DFT results

reaction Ru(EtCp)2* → Ru(EtCp)* + (EtCp)* on Ru(0001) precovered with 7.5 O per nm², cell cross-section 1.59 nm^2; harmonic transition-state theory on RPBE//rev-vdW-DF2 (remark: DFT didn't follow the whole path; may be too fast, as any rise to the separated fragments isn't counted; the reactant is unbound in this method, so this means little); log10 of the forward rate constant in s⁻¹ (200 °C): -5.2; log10 of the forward rate constant in s⁻¹ (300 °C): -2.0; log10 of the forward rate constant in s⁻¹ (400 °C): 0.3
the reaction Mo(cyclo[C(CHCH3)CHCHCHCHCH])* → Mo* + cyclo[C(CHCH3)CHCHCHCHCH]* on Mo(321); harmonic transition-state theory on r2SCAN+rVV10//rev-vdW-DF2 (remark: the same calculation in rev-vdW-DF2 missed its lab check on barriers; no saddle, as the path falls straight to the products); log10 of the forward rate constant in s⁻¹ (200 °C): 11.1; log10 of the forward rate constant in s⁻¹ (300 °C): 11.4; log10 of the forward rate constant in s⁻¹ (400 °C): 11.6; log10 of the backward rate constant in s⁻¹ (300 °C, per site at unit coverages): 8.3